Calculated properties

Task: estimate the r2SCAN result for the Σ53 (950)[001] symmetric tilt grain boundary in bcc Ta (remark: may depend on the cell's size).
Answer: nearest-neighbour Ta–Ta spacing (minimum) 2.59 Å